At the LAK level, C1 Ge1 O4 (F-43m, cubic) (remark: doubtful) shows a directional harmonic mean hole mass ⟨1/mh*⟩⁻¹ of 1.919 m_e.